At the DD-r2SCAN level, Ir_Sn in rutile tin dioxide (charge-state-specific ground-state geometry) (remark: the supercell may bias an open shell's anisotropy; not checked against measurements) shows a strain derivative of the defect formation energy, dE_f/dε, for biaxial tension in the (001) plane, q = +1, EF at the VBM of 119 meV/% and a first derivative of the defect formation energy with respect to tensile strain, [100] uniaxial stress, q = +1, Fermi level pinned at the top of the valence band of 24 meV/%.

According to PBEsol on r2SCAN+rVV10 geometries, a shorted capacitor of polar (Pca21) ZrO2 (111) between Ru(0001) electrodes (6 cation planes thick, hcp Ru strained to fit the film, abrupt single-domain model, polarization counted from cubic fluorite, with 1/2 O removed for each outermost cation at its top interface, polarized away from the top interface) (remark: the same calculation in HSE06 missed its lab check) has a φBn at the interface where P points from the electrode into the film of 1.20 eV, an n-type SBH (polarization into the interface) of 1.56 eV, a φBp at the interface where P points from the electrode into the film of 2.59 eV and a p-type SBH (polarization into the interface) of 2.23 eV.

At the HSE06 on r2SCAN geometries level, the recoil ejection of Br from the surface of initially clean a-InGaZnO4 carrying 6.0 HBr per square nanometre (1.16 nm² slab at 0 K, outermost Br launched along the outward normal, 1 bond to substrate Zn) (remark: not checked against measurements; a learned potential made the glass) shows an energy to remove a neutral Br atom to infinity without relaxation of 3.97 eV.

According to r2SCAN+rVV10, CoCp2 adsorbed on bare hexagonal La2O3(0001) (0.83 intact molecules per nm²) has a net atoms-in-molecules (Bader) charge on the adsorbate of 0.02 e, a change in vacuum level on adsorption of -0.58 eV and a size of the Hirshfeld-partitioned spin moment on the adsorbed species of 0.96 μB.

At the DFT (r2SCAN) level, a Ga atom (bonded to 4 O; 3.48 Å from the defect) at interstitial H (charge -1; as H on metal; nearest metals Zn at 1.6 Å, Ga at 1.7 Å, Ga at 3.5 Å, In at 3.5 Å and In at 3.6 Å) in amorphous InGaZnO_x (In/Ga/Zn molar ratio 1/1/2) (remark: not checked against measurements; a learned potential made the glass; usually not the lowest form at this charge; without the cell's charged background, about 0.2 eV higher per unit of positive charge; with the core hole its sign may differ) shows a ΔEB(Ga 1s, initial state) with respect to the pristine-film Ga average of -0.22 eV and an initial-state Ga 1s core-level shift (CLS) from the same atom's binding energy in the pristine structure of -0.25 eV.

At the transition-state theory on rev-vdW-DF2//r2SCAN+rVV10 level, the etch step CCl4(g) → CCl3 (on 2 Al) + Cl (on 1 Al), where the CCl3 is held only through its Cl, with no bond from its C to the surface (CCl4 breaking its C-Cl bond) on bare AlN(10-10) slab (A_cell = 0.93 nm²) (remark: not checked against measurements) shows a common logarithm of the rate coefficient in s⁻¹ for crossing the barrier from the adsorbed state at 25 °C of 9.0, a common logarithm of the rate coefficient in s⁻¹ for crossing the barrier from the adsorbed state at 250 °C of 10.7 and a common logarithm of the rate coefficient in s⁻¹ for crossing the barrier from the adsorbed state at 600 °C of 11.6.

According to r2SCAN on HSE06 geometries, the Al_Hf–Y_Hf center in monoclinic hafnium oxide (charge -1, spin 1/2, about C1 symmetry, nucleus: Y with 7 O at 2.14 to 2.53 Å, part of the defect, 2.53 Å from the atom with the most spin) (remark: this charge is never the stable one; the isotropic part lacks core polarization) has an isotropic part of the ⁸⁹Y hyperfine tensor of -10.5 MHz and an anisotropic ⁸⁹Y hyperfine parameter b (A∥ = a + 2b) of -2.33 MHz.

At the optB88-vdW//rev-vdW-DF2 level, the reaction Si2H6* → 2 SiH3* on Si-terminated PtSi(011) (axes b < a < c) precovered with 4.4 PF3 per nm² (slab cell with a surface area of 1.58 nm²) (remark: not checked against measurements; the layer rearranges into a lower form than its reference; an adsorbed state may be short-lived; the search may have missed a lower arrangement of the layer) shows a ΔEr (each adsorbed species calculated separately) of -1.47 eV.

At the ωB97X-D3(BJ) level, the reactant complex of the gas-phase protolysis SnCl4 + CH3CH2OH → Sn(CH3CH2O)Cl3 + HCl (singlet) shows an interatomic distance R(Sn-Cl) for the bond cleaved during the reaction of 2.31 Å, a Sn-Cl Mayer bond order (bond broken by the reaction) of 0.96, an interatomic distance R(H-O) for the bond cleaved during the reaction of 0.97 Å, a H-O Mayer bond order (bond broken by the reaction) of 0.94, a separation of the tin and oxygen atoms between which the reaction forms a bond of 2.36 Å and a bond order (Mayer) of the Sn–O bond formed on going from reactants to products of 0.28.

According to harmonic transition-state theory on optB88-vdW//rev-vdW-DF2, the reaction Ru(PhEt)(chd)* + O* → Ru(cyclo[CH2CHCHCHCHCH])(PhEt)* + OH* on Ru(0001) (PhEt: ethylbenzene, chd: 1,3-cyclohexadiene) (remark: the same calculation in rev-vdW-DF2 missed its lab check on barriers; an adsorbate's ring lies on the surface, and has nearly left its metal) has a 300 °C reverse rate constant per site at unit coverages, log10(k/s⁻¹) of -15.0.

At the RPBE//r2SCAN+rVV10 level, the reaction Si-H* + Al(acac)3 → Si-Al(acac)2* + Hacac (ligand exchange on a hydrogen-ended surface) on Si(100)-(2×1):H (one H per dimer atom) (A_cell = 1.18 nm²) (remark: not checked against measurements; crowded by its periodic images) shows an E_act (adsorbed reactants → TS) of 2.66 eV, an E(TS) − E(separated reactants) of 3.30 eV and a backward activation energy from the adsorbed product complex of 0.12 eV.

At the PBE0-D3(BJ)//ωB97X-D3(BJ) level, the gas-phase abstraction Al(CH3CH(CH3)O)(CH3)2 + NH2 → Al(CH3CH(CH2)O)(CH3)2 + NH3 (remark: the same calculation in ωB97M-V missed its lab check on activation energies; the saddle lies below the separated products) shows an activation enthalpy at 298 K relative to the separated reactants on the doublet surface of -71.0 kJ/mol.

According to LDA + Kubo-Greenwood on PBEsol geometries, randomly placed Zr atoms on Al sites in NiAl in Pm-3m (6.1 per 100 lattice sites, or 12% of the Al sites, atoms at rest, averaged over directions) has an electrical resistivity in the T → 0 limit of 49.8 uOhm cm and a residual resistivity per unit defect concentration of 8.1 μΩ cm per % of sites.

According to LC-ωPBE, a Si dangling bond (backed by two O and one Ge) near the interface of SiO2 on Ge(001) (1.1 Å into the amorphous SiO2 from interface 2, total charge 0, reaction: Si• + HCl → Si-Cl + H) (remark: one path at one site in one model; not checked against measurements) has an activation barrier in the forward direction of 0.19 eV.

At the r2SCAN + T-matrix and Boltzmann transport level, a Mn atom occupying a C lattice site in 4H-silicon carbide in P6$_{3}$mc (4H, C(k) site, charge state +1, 2 unpaired electrons, off-center Mn resembling an interstitial-vacancy pair, free-carrier scattering neglected, defect concentration 1×10²⁰ cm⁻³, directionally averaged) (remark: this method missed its lab check on dopants that give free carriers; the defect's scattering is probably a little low; leaves out scattering by the defect's spin or reorientation) shows a κph at room temperature for a 20 nm phonon-boundary scattering length of 21.8 W/(m K), a κph at room temperature for a 100 nm phonon-boundary scattering length of 41.2 W/(m K) and a κph at room temperature for a 1000 nm phonon-boundary scattering length of 70.5 W/(m K).

According to DFT (r2SCAN), Pd_Zr in a-Zr41Si11N48 (averaged over sites) (remark: not checked against measurements; a learned potential made the glass; some hops differ from the host atom's; other atoms move most in some hops; some hops don't start from their lowest state; sites were chosen for an easy hop of the host's atom) has a relative activation energy for vacancy hopping vs Zr (barrier difference less binding) of -1.37 eV.

According to DFT (PBEsol), Si at the Σ5 (001) twist grain boundary in fcc Al (1 solute atom per 0.80 nm²) (remark: the same calculation in r2SCAN missed its lab check) has a segregation energy at the most stable site, relative to a substitutional site in bulk Al (negative = favorable segregation) of -0.20 eV.

According to PBEsol with a finer k-mesh on r2SCAN+rVV10 geometries, the short-circuited CoSi2/o-Hf0.5Zr0.5O2/CoSi2 heterostructure (polar Pca2_1 phase, Si-terminated electrodes, all layers (001)-oriented) (8 cation planes thick, ordered alloy, fluorite-type CoSi2 strained to fit the film, abrupt single-domain model, polarization counted from cubic fluorite, with 1/2 O removed and 1/2 N added for each outermost cation at its top interface, at the bottom electrode) (remark: the same calculation in r2SCAN+rVV10 missed its lab check; the electrode is strained by up to 5.1%; includes any change in the interface's bonding) has a change in electron barrier height on polarisation reversal (pointing away from the electrode minus towards it) of 0.04 eV.

According to DFT (r2SCAN), a Ga atom (neighbours O at 1.83, 1.91 and 2.02 Å; H at 1.55 Å; nearest metal Ga at 2.92 Å; 1.55 Å from the defect) at an O vacancy holding two H (charge 0; as two H on metals; the missing O was bonded to 3 Ga; nearest metals Ga at 1.9 Å, Ga at 2.3 Å, Ga at 2.7 Å, Ga at 3.0 Å and Ga at 3.3 Å) in non-crystalline In-Ga oxide of metal composition In:Ga = 1:2 (remark: not checked against measurements; a learned potential made the glass; includes a lasting rearrangement of the glass; with the core hole its sign may differ) has a ΔEB(Ga 1s, initial state) with respect to the pristine-film Ga average of -0.06 eV and an initial-state Ga 1s core-level shift (CLS) from the same atom's binding energy in the pristine structure of -0.26 eV.

According to ωB97M-V//r2SCAN+rVV10, the reaction O-H* + Ti(OiPr)4 → O-Ti(OiPr)3* + iPrOH (first ligand exchange) on hydroxylated β-Ga2O3(010) surface (5.8 terminal OH nm⁻², 5.8 bridging OH nm⁻²) (in-plane supercell area 1.37 nm²) (remark: not checked against measurements) has an E_ads of the unreacted molecule (negative = bound) of -1.95 eV, a reaction energy from separated reactants to separated products of -0.48 eV, a ΔE_rxn from the separated reactants to the separated products, at the most favourable site found of -2.08 eV, an energy of reaction from isolated reactants to adsorbed products, before any product desorbs of -1.95 eV and an energy cost of desorbing the gaseous product from the surface of 1.47 eV.

At the optB86b-vdW on r2SCAN geometries level, Hf_Si in tungsten disilicide in I4/mmm (rich limits from the elemental reference phases or the onset of spontaneous vacancy formation, neglecting secondary compound phases) (remark: not checked against measurements; may not be converged with the cell's size) shows a defect formation energy of dissolved Hf, W-rich chemical potentials, bulk Hf reference of 1.36 eV and a defect formation energy of dissolved Hf, Si-rich chemical potentials, bulk Hf reference of 1.82 eV.

According to G₀W₀@r2SCAN + r2SCAN relaxation energies, B_O in rhombohedral lanthanum aluminate in R-3c (remark: r2SCAN misplaces the host's 4f levels; the host's gap may be too narrow; not converged with the cell's size; not checked against measurements) has a transition level ε(2+/3+) measured from the VBM of 3.76 eV and a transition level ε(3-/2-) measured from the VBM of 5.12 eV.

According to DFT (r2SCAN), an O atom (bonded to 1 Ga and 3 Zn at 1.84 to 2.09 Å) (the higher in coupling of 2 such) in amorphous Ga-Zn oxide (Ga:Zn = 1:2) (defect-free, quenched sample 5) (remark: such values missed their lab check; a learned potential made the glass) has a ¹⁷O NMR quadrupolar coupling parameter C_Q of -2.69 MHz and an asymmetry parameter η of the electric field gradient tensor of 0.44.

At the r2SCAN on r2SCAN+rVV10 geometries level, a surface Si atom (bonded to 3 N, and to N of the adsorbate; 0.3 Å below the adsorbate-free surface's top heavy atom; one of 3 alike) beside intact adsorbed Ti(NMe2)4 on clean (0001) surface of β-Si3N4 (surface concentration Γ = 0.67 nm⁻²) (remark: the surface is metastable, as it has a lower form; at best metastable, as a reacted form is lower) shows a Bader effective charge of silicon in the ground state of 3.03 e, a q_Bader(Si) with the core hole (hole charge included) of 2.92 e and a spread of the Si 2p3/2 initial-state shifts across like atoms (highest minus lowest) of 0.16 eV.